{"compound": "CrPd3As2", "space_group": "Ibam, No. 72", "method": "r²SCAN+rVV10", "magnetic moment [μB per atom]": 0.38}
{"compound": "Co3Mo2Al", "space_group": "P4/mmm", "system": "on the lattice of Ti3Mo2Al", "method": "r²SCAN", "computed band gap Eg [eV]": 0.00}
{"compound": "Sr2IrPt3In4", "space_group": "P-4m2, No. 115", "method": "r²SCAN", "bulk modulus K [GPa]": 92}
{"compound": "Nb3W6Ta2Mo", "space_group": "Immm, No. 71", "system": "at 1.5 GPa", "method": "GGA-PBEsol", "mean density of states in a window of roughly ±0.4 eV centred on EF [states/eV per atom]": 0.562}
{"compound": "C28H26Si2", "space_group": "P-1, No. 2", "method": "GLLB-SC", "effective mass of electrons [m0]": 5.11}
{"compound": "In2Ge5", "space_group": "R-3m, No. 166", "method": "WC", "remark": "doubtful: it includes the strain energy of another functional's geometry", "E_form [eV/atom]": 0.20}
{"compound": "Fe5CoNi", "space_group": "R3m, No. 160", "system": "+1.5% equibiaxial strain in (10-10)", "method": "GGA-PBEsol", "remark": "doubtful: the cells may be in different spin or electronic states, so their differences needn't come from the stated change", "cell volume per atom [Å3/atom]": 10.4}
{"compound": "Mg2PbGeO4", "space_group": "Cm, No. 8", "method": "r²SCAN", "cell volume per atom [Å3/atom]": 13.3}
{"compound": "Hf4GaS8", "space_group": "F-43m, No. 216", "method": "HSE06", "computed band gap Eg [eV]": 0.00}
{"compound": "La2NiPtO6", "space_group": "C2/m, No. 12", "system": "FM configuration", "method": "HSE06", "maximum atom-resolved spin moment [μ_B]": 1.680}
{"compound": "MnCo4Ga5", "space_group": "P4/mmm", "method": "GGA-PBEsol", "magnetic moment [μB per atom]": 0.24}
{"compound": "BaSiO3", "space_group": "P2_12_12_1, No. 19", "system": "+2.4% equibiaxial strain in (001)", "lab value": "unstrained BaSiO3 (P212121): refractive index 1.67", "method": "rSCAN", "E_onset (α = 10 μm⁻¹) [eV]": 6.367, "589 nm reflectivity [%]": 6.949, "index of refraction at 589 nm": 1.716, "extinction coefficient at 589 nm": 0.000, "index of refraction at 193 nm": 2.161, "extinction coefficient at 193 nm": 0.168}
{"compound": "Be2Zn3S3Te2", "space_group": "R3m, No. 160", "system": "+5.4% [0001]/[1-100] shear strain", "method": "r²SCAN+SOC", "effective mass of electrons [m0]": 0.23}
{"compound": "double perovskite Ba2FeMoO6", "space_group": "Fm-3m", "system": "-2.4% biaxial strain in the (110) plane, other dimensions held", "method": "MACE-MPA-0 (machine-learned potential)", "strain energy [meV atom⁻¹]": 15.28, "half-trace of the in-plane stress tensor (compression negative) [GPa]": -7.963}
{"compound": "NaLa2TaO6", "space_group": "P21/c", "system": "+0.8% biaxial strain in the (100) plane", "method": "r²SCAN", "remark": "doubtful", "effective mass of electrons [m0]": 2.40}
{"compound": "Li3BiO4", "space_group": "I-42m, No. 121", "method": "r²SCAN-L", "E_form [eV/atom]": -1.63}
{"compound": "Ba2CuAgSb2", "space_group": "P-6m2, No. 187", "system": "uniaxial [11-20] strain of +2%, laterally clamped", "method": "B3PW91", "computed minimum direct band gap [eV]": 1.270}
{"compound": "Si", "space_group": "Pm-3m, No. 221", "system": "initial space group R-3m", "method": "GFN1-xTB (tight binding)", "mean density of states in a window of roughly ±0.4 eV centred on EF [states/eV per atom]": 0.672, "energy difference ΔE with respect to the Pm-3m phase [meV atom⁻¹]": -2.32}
{"compound": "BaMg2LaFe", "space_group": "P4/mmm, No. 123", "system": "-1% equibiaxial strain in (001)", "method": "LAK", "mean density of states in a window of roughly ±0.2 eV centred on EF [states/eV per atom]": 0.789}
{"compound": "ordered Sn0.8Ge0.2Te", "space_group": "I4, No. 79", "method": "GGA-PBEsol", "remark": "doubtful: the gap is so narrow that the bands may be inverted", "harmonic mean of the directional hole effective masses [m0]": 0.152}
{"compound": "RbFeGaF6", "space_group": "P312, No. 149", "method": "HSE06", "computed band gap Eg [eV]": 3.55}
{"compound": "Ba2La2O5", "space_group": "P2_1/c, No. 14", "system": "+0.75% equibiaxial strain in (001)", "method": "vdW-DF-cx", "computed minimum direct band gap [eV]": 3.818}
{"compound": "NaInBiH", "space_group": "P63mc", "method": "TPSSh", "computed minimum direct band gap [eV]": 0.481}
{"compound": "YAlCl6", "space_group": "C2, No. 5", "system": "-2% equibiaxial strain in (001)", "method": "HSE06+D3", "computed band gap Eg [eV]": 6.00}